DFT results

Crystal  Case  Functional  Formation enthalpy [eV]
hollandite Cr4KO8  neutral nitrogen at an interstitial site (N_i), 26-atom cell, μi = μi(pure element)  DFT (PBEsol)  3.4